{"compound": "rhombohedral NaSmSe2", "space_group": "R-3m", "system": "N-for-Se substitution", "method": "r2SCAN+rVV10 with HSE06 band edges", "unpaired electrons (charge +2)": 1, "unpaired electrons (charge +1)": 0.00, "unpaired electrons (charge 0)": 1, "unpaired electrons (charge -1)": 0.00}
{"compound": "monoclinic YSc3O6", "space_group": "P21/m", "system": "O vacancy defect, Wyckoff position 2e at (0.47, 0.25, 0.1)", "method": "r2SCAN with HSE06 band edges", "remark": "further charges may be stable", "unpaired electrons (charge +2)": 0.00, "unpaired electrons (charge +1)": 1, "unpaired electrons (charge 0)": 0.00}
{"compound": "orthorhombic SrY2O4", "space_group": "Cmcm", "system": "N-for-O substitution, site 4a: 0 0 0", "method": "r2SCAN with HSE06 band edges", "unpaired electrons (charge +1)": 2, "unpaired electrons (charge 0)": 1, "unpaired electrons (charge -1)": 0.00}
{"compound": "monoclinic InAl2As3", "space_group": "Cc", "system": "As on the In site", "method": "r2SCAN+rVV10 with HSE06 band edges", "unpaired electrons (charge +2)": 0.00, "unpaired electrons (charge +1)": 1, "unpaired electrons (charge 0)": 0.00, "unpaired electrons (charge -1)": 1, "unpaired electrons (charge -2)": 0.00}
{"compound": "LaSi2P6", "space_group": "Cmc21", "system": "La vacancy, site 4a at 0 0.31 0.98", "method": "r2SCAN with HSE06 band edges", "remark": "further charges may be stable", "unpaired electrons (charge 0)": 1, "unpaired electrons (charge -3)": 0.00}
{"compound": "Cu2MgGeTe4", "space_group": "I-42m", "system": "Sb on Ge's site", "method": "r2SCAN+rVV10 with HSE06 band edges", "unpaired electrons (charge +1)": 0.00, "unpaired electrons (charge 0)": 1}
{"compound": "orthorhombic K2LiAlP2", "space_group": "Ibam", "system": "C-for-P substitution", "method": "r2SCAN with HSE06 band edges", "unpaired electrons (charge +1)": 2, "unpaired electrons (charge 0)": 1, "unpaired electrons (charge -1)": 0.00}
{"compound": "cubic MgCd3Te4", "space_group": "P-43m", "system": "Cd on the Te site", "method": "r2SCAN+rVV10 with HSE06 band edges", "remark": "further charges may be stable", "unpaired electrons (charge +2)": 0.00, "unpaired electrons (charge 0)": 0.00, "unpaired electrons (charge -1)": 1}
{"compound": "trigonal Na3Bi", "space_group": "P-3c1", "system": "Bi vacancy defect", "method": "r2SCAN+rVV10 with HSE06 band edges", "remark": "further charges may be stable", "unpaired electrons (charge +2)": 1}
{"compound": "YCuSe2", "space_group": "P2/m", "system": "Cu on Y's site, site 1a at 0 0 0", "method": "r2SCAN with HSE06 band edges", "remark": "further charges may be stable", "unpaired electrons (charge 0)": 0.00, "unpaired electrons (charge -1)": 1, "unpaired electrons (charge -2)": 0.00}
{"compound": "r-BS", "space_group": "R-3m", "system": "F-for-S substitution", "method": "r2SCAN+rVV10 with HSE06 band edges", "unpaired electrons (charge +1)": 0.00, "unpaired electrons (charge 0)": 1, "unpaired electrons (charge -1)": 0.00}
{"compound": "orthorhombic SrAgAsO4", "space_group": "Cmcm", "system": "Ag on the Sr site", "method": "r2SCAN with HSE06 band edges", "remark": "further charges may be stable", "unpaired electrons (charge 0)": 1, "unpaired electrons (charge -1)": 0.00}
{"compound": "triclinic Hf7ZrO16", "space_group": "P1", "system": "Zr vacancy defect", "method": "r2SCAN with HSE06 band edges", "unpaired electrons (charge +3)": 1, "unpaired electrons (charge +1)": 1, "unpaired electrons (charge 0)": 0.00, "unpaired electrons (charge -1)": 1, "unpaired electrons (charge -3)": 1, "unpaired electrons (charge -4)": 0.00}
{"compound": "wurtzite-derived MgGeN2", "system": "N vacancy defect, site 4a: 0.1 0.14 0.41", "method": "r2SCAN with HSE06 band edges", "unpaired electrons (charge +3)": 0.00, "unpaired electrons (charge +2)": 1, "unpaired electrons (charge +1)": 0.00, "unpaired electrons (charge 0)": 1, "unpaired electrons (charge -1)": 0.00}
{"compound": "PtP2S6", "space_group": "C2", "system": "O on S's site, site 4c at 0.24 -0.0 0.76", "method": "r2SCAN+rVV10 with HSE06 band edges", "unpaired electrons (charge 0)": 0.00, "unpaired electrons (charge -1)": 1}
{"compound": "monoclinic AgAuCl4", "space_group": "C2/c", "system": "Ag vacancy defect", "method": "r2SCAN+rVV10 with HSE06 band edges", "remark": "further charges may be stable", "unpaired electrons (charge 0)": 1, "unpaired electrons (charge -1)": 0.00}